pristine iridium (111) substrate, B atom (bonded to 3 Cl, and to Ir of the surface) of intact adsorbed BCl3, coverage 0.98 per nm² | r2SCAN ΔSCF on r2SCAN+rVV10 geometries (remark: not checked against measurements; at best metastable, as a reacted form is lower) | B 1s chemical shift from boron bonded to 3 Cl in the free BCl3 molecule, vacuum-referenced by adding the adsorbate-free surface's work function -3.62 eV | boron 1s chemical shift (initial-state part, relative to boron bonded to 3 Cl in BCl3 vapour, after adding the work function of the surface without adsorbates) -0.54 eV | screening contribution to the B 1s binding energy shift with respect to B bound to 3 Cl in gaseous BCl3, with the work function of the adsorbate-free surface added -3.08 eV